Computed values

- aluminum phosphide [P42/mnm], compare: structure: RPBE V_0 (RPBE) 22.33 Å³/atom, ΔE_f (RPBE) -0.573 eV/atom [lab value: AlP (F-43m): formation enthalpy = -39.8 kcal/mol (298 K)]
- PtAg3 [Pm-3m], compare: mixture: RPBE V_0 (RPBE) 17.71 Å³/atom, ΔE_f (RPBE) 0.013 eV/atom